Calculated properties

Calculations on interstitial C in ZrB2 in P6/mmm (most stable site, C next to 2 B) with r2SCAN meta-GGA yield a vibrational energy ħω of C in the fixed host (lowest of three modes) of 59 meV, a vibrational energy ħω of C in the fixed host (middle of three modes) of 64 meV and a vibrational energy ħω of C in the fixed host (highest of three modes) of 177 meV. With r2SCAN meta-GGA, we obtain for C_i migration in Al3Ru2 in I4/mmm (highest-lying saddle-point configuration for carbon migration in the [001] direction, with 2 Ru and 2 Al beside the migrating atom) a vibrational energy ħω of C in the fixed host (lower of two modes across the path) of 76 meV and a vibrational energy ħω of C in the fixed host (higher of two modes across the path) of 109 meV.